First-principles data

compound & case & method & remark & binding energy (positive if bound) relative to interstitial F 4.6 Å into the orthorhombic HfO2 (Fermi level at the VBM of orthorhombic HfO2) [eV] & binding energy (positive if bound) relative to interstitial F 4.6 Å into the orthorhombic HfO2 (Fermi level at mid-gap of orthorhombic HfO2) [eV] \\
\hline
near-interface V_O–F defect in the o-HfO2(100)/a-SiO2 stack & in orthorhombic HfO2, 0.7 Å from interface 1 & DFT (r2SCAN) & one site in one model; a lower state of another sort isn't counted; not checked against measurements & 3.20 & 3.20 \\